DFT results

DFT-r2SCAN predicts that melt-quenched amorphous Ta-Hf-O (cation ratio Ta:Hf = 81:19) (remark: a learned potential made the glass) has a zero-frequency dielectric constant of 18.1.
r²SCAN with HSE06's shift gives melt-quenched amorphous HfZrON (33.7 at.% Hf, 3.3 at.% Zr, 40.9 at.% O and 22 at.% N) (remark: a learned potential made the glass) a calculated optical band gap (Tauc) of 3.48 eV and a n at 633 nm of 2.393.